DFT results

1. Mg3Pt2PdGa3 (P-62m): HSE06 (remark: doubtful: it includes the strain energy of another functional's geometry) ΔH_f -0.75 eV atom⁻¹
2. RbNaTeBr6 (P312): PET-OMat-S (machine-learned potential) ΔH_f -1.12 eV atom⁻¹
3. Mn4Ir2Co4CuAuAl4 (I-42m): r2SCAN ΔH_f -0.50 eV atom⁻¹
4. InGa4P5 (R3m): r2SCAN ΔH_f -0.47 eV atom⁻¹
5. Hf4TaNbSe6Te6 (P1): r2SCAN (remark: doubtful: it includes the strain energy of another functional's geometry) ΔH_f -1.04 eV atom⁻¹
6. CuIrS2 (P2_1/m): vdW-DF2 (remark: doubtful: it includes the strain energy of another functional's geometry) ΔH_f -0.31 eV atom⁻¹
7. PtAg3 (I4/mmm): WC (remark: doubtful: it includes the strain energy of another functional's geometry) ΔH_f 0.03 eV atom⁻¹
8. ZnTaNbN4 (Imma): LDA ΔH_f -1.33 eV atom⁻¹
9. Sn3Sb2As (I4/mmm): PET-OMAD-S (machine-learned potential) ΔH_f -0.03 eV atom⁻¹
10. Ta7NbC8 (R-3m): r2SCAN ΔH_f -0.74 eV atom⁻¹
11. BiSb3Te3S3 (Pm): PBEsol ΔH_f -0.17 eV atom⁻¹
12. HfSbSe4 (C2/m), two-dimensional structure, 1 layer: r2SCAN-L (remark: doubtful: it includes the strain energy of another functional's geometry) ΔH_f -0.79 eV atom⁻¹
13. PbCd3Se2Te2 (Amm2): r2SCAN ΔH_f -0.57 eV atom⁻¹
14. MgLaNi2As2 (P-3m1): LDA (remark: doubtful: it includes the strain energy of another functional's geometry) ΔH_f -0.83 eV atom⁻¹
15. Cu4In3Sn3BiSb (Pm): PBEsol ΔH_f 0.02 eV atom⁻¹
16. Sr3Au2Al7 (R-3m): HSE06 (remark: doubtful: it includes the strain energy of another functional's geometry) ΔH_f -0.41 eV atom⁻¹
17. Sr3Zn3Ga (P-1): PET-MAD-S 1.6 (machine-learned potential) ΔH_f -0.31 eV atom⁻¹
18. NaAgGaAlO4 (I-4): MACE-MPA-0 (machine-learned potential) ΔH_f -2.01 eV atom⁻¹
19. PtPdV6SiGe3 (Pm): HSE06 (remark: doubtful: it includes the strain energy of another functional's geometry) ΔH_f -0.42 eV atom⁻¹
20. Au5Ga2Ge2 (C2/m): HSE06 (remark: doubtful: it includes the strain energy of another functional's geometry) ΔH_f -0.01 eV atom⁻¹
21. RbTlCdSe2 (C2/m): r2SCAN (remark: doubtful: it includes the strain energy of another functional's geometry) ΔH_f -0.87 eV atom⁻¹
22. HfTiS2Se2 (Pm), two-dimensional structure, 1 layer: rMS-RPBEl (remark: doubtful: it includes the strain energy of another functional's geometry) ΔH_f -1.31 eV atom⁻¹
23. AgSn4 (Ccce): r2SCAN ΔH_f 0.14 eV atom⁻¹
24. Co5Ag3 (Cmmm): PET-OMat-S (machine-learned potential) ΔH_f 0.41 eV atom⁻¹
25. PtSnNb2S8 (Pm), two-dimensional structure, 1 layer: LDA (remark: doubtful: it includes the strain energy of another functional's geometry) ΔH_f -0.75 eV atom⁻¹
26. Zn3Sb2O6 (P21/c): HSE06 (remark: doubtful: it includes the strain energy of another functional's geometry) ΔH_f -1.42 eV atom⁻¹
27. Na4OBr2 (I4/mmm): LDA ΔH_f -1.66 eV atom⁻¹
28. Mg2AsP7 (P1): r2SCAN+rVV10 (remark: doubtful: it includes the strain energy of another functional's geometry) ΔH_f -0.38 eV atom⁻¹
29. CoCuO3 (R-3): HSE06 (remark: doubtful: it includes the strain energy of another functional's geometry) ΔH_f -0.56 eV atom⁻¹
30. V4AuAlC2 (P-6m2): PBEsol ΔH_f -0.52 eV atom⁻¹
31. CsRbLiDyBr6 (Pmmm): r2SCAN (remark: doubtful: it includes the strain energy of another functional's geometry) ΔH_f -2.13 eV atom⁻¹
32. LiVSe2 (R3m): PET-OMAD-S+D3(BJ) (machine-learned potential) ΔH_f -0.99 eV atom⁻¹